Simulation summary

According to DFT-PBEsol, sodium barium zinc antimonide (NaBaZnSb) in F-43m, no. 216 (remark: doubtful) has a hole eff. mass (directional harmonic avg.) of 1.169 m₀.
At the DFT (LDA) level, calcium manganese bromide (Ca2MnBr6) in R-3, no. 148 shows a formation energy per atom of -1.8 eV atom⁻¹.
At the optB86b-vdW level, intermetallic VAl8 in I4/mmm, no. 139 shows a computed band gap Eg of 0.0 eV.
According to DFT-PBEsol, intermetallic Ta3Ag in Cmmm, no. 65 (pressurized to 8 GPa) has an average volume per atom of 17 Å³ per atom.
According to DFT-PBEsol, AuLaCaSSe2 in Cmcm, no. 63 (pressurized to 2 GPa) has a hole eff. mass (directional harmonic avg.) of 0.802 m₀.
At the DFT (r2SCAN) level, intermetallic TaCo2 in Fd-3m, no. 227 (pressurized to 6 GPa) shows a magnetization M of 1.0 μ_B/atom.
According to PBEsol+DMFT, VAu in P4/mmm (+3% uniaxial strain along [001]) has a computed band gap Eg of 0.0 eV.
At the DFT-PBEsol level, zinc oxide (ZnO) in F-43m, no. 216 (remark: doubtful) shows an optical absorption threshold at 10 per micron of 2.228 eV.
According to rev-vdW-DF2, SnHf4S9Se in P3m1, no. 156 (pressurized to 8 GPa) has an average volume per atom of 19 Å³ per atom.
According to r2SCAN+D3(BJ), VSn2Se4Te2 in P3m1, no. 156 has a D(E) averaged from about 0.2 eV below to about 0.2 eV above EF of 0.453 states/eV per atom.
At the DFT (r2SCAN) level, an isolated sheet of cadmium tin oxide (CdSn5O6) (biaxially strained in plane by -1.6%) shows an E_strained − E_unstrained of 4.328 meV/atom and a mean in-plane stress (σxx + σyy)/2 (negative in compression) of -1.033 N/m.
At the DFT (LDA) level, intermetallic AgNi8CuSn2 in P3m1, no. 156 (remark: doubtful: it includes the strain energy of another functional's geometry) shows a formation energy per atom of 0.1 eV atom⁻¹.
At the v2-sregTM level, Pb2H3I in P-3m1, no. 164 shows a D(E) averaged from about 0.2 eV below to about 0.2 eV above EF of 0.030 states/eV per atom.
At the PET-MAD-S 1.6 (machine-learned potential) level, intermetallic SrZnSn2 in Cmcm, no. 63 shows a lowest optical phonon frequency at Γ (imaginary shown as negative) of -32.69 1/cm.
At the DFT (LDA) level, Sr2ZrPd3Sb4 in P-4m2 shows an average volume per atom of 24 Å³ per atom.
According to DFT (r2SCAN), strontium manganese bismuth oxide (Sr2Mn3Bi2O2) in I4/mmm, no. 139 (↑↓↑↓ spin stacking of (100) planes) has a magnetization M of 0.0 μ_B/atom.
At the SCAN level, scandium gallium oxide (ScGaO3) in C2/c, no. 15 shows a hole eff. mass (directional harmonic avg.) of 2.292 m₀.
According to hybrid DFT (HSE06), Be3MgGe4P8 in C2, no. 5 (-0.75% biaxial strain parallel to (001)) has a longest P–X distance (X = first-shell neighbor) of 2.421 Å and an out-of-plane strain ε⊥ for the (001) orientation of 0.400 %.
At the DFT (r2SCAN) level, CuInSnSe4 in Imma shows a formation energy per atom of -0.5 eV atom⁻¹.
According to DFT-PBEsol, Hf5C4N in Immm has a D(E) averaged from about 0.2 eV below to about 0.2 eV above EF of 0.152 states/eV per atom, a G_VRH of 203.2 GPa, a Young's modulus (Voigt–Reuss–Hill average) of 482.1 GPa, a Poisson's ratio νH in the Hill approximation of 0.186, a longitudinal sound speed in the polycrystalline material of 6.337 km s⁻¹ and a speed of sound (shear waves, polycrystal) of 3.936 km s⁻¹.
At the r2SCAN+rVV10 level, hafnium tin magnesium nitride (HfSnMgN) in Cmcm, no. 63 (with the lattice vectors of HfSnZnN) shows an avg. NN distance rNN of 2.219 Å and a Mg-site bond length averaged over the 2 nearest neighbours of 2.592 Å.
Measurements on Ga0.5In0.5Sb (alloy, F-43m) find a band gap of 0.34 eV. At the HSE06+D3(BJ) level, indium gallium antimonide (InGaSb2) in R-3m, no. 166 shows a computed band gap Eg of 0.0 eV.
At the DFT-PBEsol level, Co5Ge in P-3m1 shows a D(E) averaged from about 0.2 eV below to about 0.2 eV above EF of 1.420 states/eV per atom, a spin polarization near the Fermi level of -66.16 % and a maximum spin magnetic moment on a single atom of 1.666 μB.
At the DFT-PBEsol level, intermetallic CaAgGa3 in I4mm, no. 107 shows an average volume per atom of 20 Å³ per atom.
According to r2SCAN+rVV10, indium tin chromium chloride (InSnCrCl6) in P3, no. 143 has a hole eff. mass (directional harmonic avg.) of 1.983 m₀ and a maximum spin magnetic moment on a single atom of 2.771 μB.
According to SCAN+rVV10, MoWSeTe3 in P3m1, no. 156 has a computed direct band gap of 0.444 eV.
According to EAM (force field), TiMo5NiPt in Pmm2 has a bulk elastic modulus of 208 GPa.
According to DFT-PBEsol, wolframite NbInO4 has an electron band mass of 1.09 m₀.
At the r2SCAN+rVV10 level, FeC6Ge2N6 in P-3 (remark: without LO-TO splitting) shows a maximum zone-center phonon frequency (no LO-TO splitting) of 2262 1/cm.
At the DFT (r2SCAN) level, intermetallic GaNi2Al in Fm-3m, no. 225 shows an average volume per atom of 12 Å³ per atom.
According to PET-OMAD-S+D3(BJ) (machine-learned potential), SBr3 in Cm, no. 8 has a lowest optical phonon frequency at Γ (imaginary shown as negative) of 29.61 1/cm.
According to hybrid DFT (HSE06), intermetallic TiRhAgSn in F-43m, no. 216 (remark: without LO-TO splitting) has a maximum zone-center phonon frequency (no LO-TO splitting) of 195 1/cm.